GaInZn2Sr in Imm2, (100) surface plane, film thickness 8.7 Å
functional: BLYP
remark: doubtful: it includes the strain energy of another functional's geometry
E_surf: 0.7 J m-2

LaRhGe in I41md, (110) surface, 4.6 Å film
functional: GGA-PBEsol
E_surf: 1.1 J m-2

MgK2GeS4 in I-42m, (100) surface plane, film thickness 7.6 Å
functional: GGA-PBEsol
E_surf: 0.3 J m-2

CoRuTi2Si2 in Pmn21, (010) surface plane, film thickness 12.2 Å
functional: r2SCAN+rVV10
E_surf: 3.0 J m-2

ScPdIn2 in Cmcm, (001) surface, 3.6 Å film
functional: r²SCAN
E_surf: 1.4 J m-2

AlPdIrZr in F-43m, (110) surface plane, film thickness 6.7 Å
functional: LDA
remark: doubtful: it includes the strain energy of another functional's geometry
E_surf: 1.8 J m-2

Mg2Cd2HgTe5 in Imm2, (100) surface, 4.6 Å film
functional: PET-MAD-S 1.6 (machine-learned potential)
E_surf: 0.3 J m-2

Al2GaLa2Ge in P-6m2, (11-20) surface plane, film thickness 4.3 Å
functional: PET-OMAD-S (machine-learned potential)
E_surf: 1.0 J m-2

BiF3 in Pnma, (100) surface plane, film thickness 9.8 Å
functional: r²SCAN
E_surf: 0.5 J m-2

Ga2AgSc2 in C2/m, (010) surface plane, film thickness 8.5 Å
functional: r²SCAN
E_surf: 1.5 J m-2

Ga3PdSc4 in P4/mmm, (110) surface plane, film thickness 9.4 Å
functional: HSE06
remark: doubtful: it includes the strain energy of another functional's geometry
E_surf: 1.3 J m-2

Ca2Ir2InSn3 in Cm, (010) surface, 6.5 Å film
functional: r²SCAN
E_surf: 1.2 J m-2

Sn4Ni2Pd in C2/m, (110) surface plane, film thickness 7.8 Å
functional: r2SCAN+rVV10
remark: doubtful: it includes the strain energy of another functional's geometry
E_surf: 1.3 J m-2

AlNi2Mg in P4/mmm, (110) surface plane, film thickness 6.1 Å
functional: mBEEF
remark: doubtful: it includes the strain energy of another functional's geometry
E_surf: 1.6 J m-2

Cd2HgS2Se in Imm2, (010) surface, 8.4 Å film
functional: mBEEF
remark: doubtful: it includes the strain energy of another functional's geometry
E_surf: 0.3 J m-2

L12 CrPt3 in Pm-3m, (311) surface, 3.5 Å film
functional: GGA-PBEsol
E_surf: 2.4 J m-2

HgGeSb2 in I-42d, (110) surface, 6.7 Å film
functional: HSE06
remark: doubtful: it includes the strain energy of another functional's geometry
E_surf: 0.4 J m-2

Ru5Pt2 in Immm, (010) surface, 3.8 Å film
functional: PET-MAD-S 1.6 (machine-learned potential)
E_surf: 2.7 J m-2

SrCa2Zn3 in P4/mmm, (110) surface, 10.4 Å film
functional: optB88-vdW
remark: doubtful: it includes the strain energy of another functional's geometry
E_surf: 0.7 J m-2

MgLa2N2 in I4/mmm, (100) surface, 9.3 Å film
functional: HISS+SOC
remark: doubtful: it includes the strain energy of another functional's geometry
E_surf: 1.2 J m-2

Al2Ga2YLa in P-3m1, (11-20) surface plane, film thickness 8.6 Å
functional: GGA-PBEsol
E_surf: 1.3 J m-2

CuPdSrGe2 in I-4m2, (100) surface plane, film thickness 6.5 Å
functional: HSE12
remark: doubtful: it includes the strain energy of another functional's geometry
E_surf: 1.0 J m-2

MgTbNi in Cmcm, (001) surface, 3.9 Å film
functional: SevenNet-0 (machine-learned potential)
E_surf: 0.9 J m-2

CdGePAs in Cc, (010) surface plane, film thickness 4.1 Å
functional: N12
remark: doubtful: it includes the strain energy of another functional's geometry
E_surf: 0.4 J m-2

Pb2Sn2S3Se in R-3m, (10-10) surface, 4.8 Å film
functional: r²SCAN
E_surf: 0.2 J m-2

MgLaYAg in P4mm, (110) surface, 7.9 Å film
functional: vdW-DF-C09
remark: doubtful: it includes the strain energy of another functional's geometry
E_surf: 1.2 J m-2

Al8In in I4/mmm, (100) surface plane, film thickness 4.4 Å
functional: SevenNet-0 (machine-learned potential)
E_surf: 0.7 J m-2

CuPdAsO in P4/nmm, (100) surface plane, film thickness 5.8 Å
functional: GGA-PBEsol
E_surf: 0.8 J m-2

ZnIrLa in Pnma, (001) surface plane, film thickness 12.3 Å
functional: PET-OMAD-S (machine-learned potential)
E_surf: 1.3 J m-2

CdS in R3m, (11-20) surface plane, film thickness 8.2 Å
functional: r2SCAN+D3(BJ)-ATM
E_surf: 0.5 J m-2

MoWNbTa in F-43m, (110) surface plane, film thickness 9.1 Å
functional: PET-MAD-S 1.6 (machine-learned potential)
E_surf: 2.8 J m-2

Cd2Th in P6/mmm, (11-20) surface plane, film thickness 7.5 Å
functional: PET-OMat-S (machine-learned potential)
E_surf: 0.9 J m-2